Simulation summary

* reaction PhEt* → cyclo[C(CHCH3)CHCHCHCHCH]* + H* on Ru(10-11), PhEt: ethylbenzene: rev-vdW-DF2 (remark: not checked against measurements) energy of reaction with all species adsorbed separately -0.63 eV
* H transfer from adsorbed cyclo[CH$_{2}$CH$_{2}$CHCHCH] to the Mo(111) surface to form adsorbed cyclopentadiene: r2SCAN+rVV10//rev-vdW-DF2 (remark: not checked against measurements) energy of reaction with all species adsorbed separately -0.35 eV